Simulation summary

TaLi2SbN4 (#12) by LDA → volume 10.5 Å³/atom
Cr2MoWN4 (Fmm2) by PET-OMat-S (machine-learned potential) → bulk modulus 334 GPa
GaAlZnSe4 (#82) by PBE → mean electron effective mass 0.16 m_e
Al4Ni3(001) surface (#12), 4.6 Å thick film by AM05 (remark: doubtful) → density of states within about 0.2 eV of the Fermi level 0.630 states/eV per atom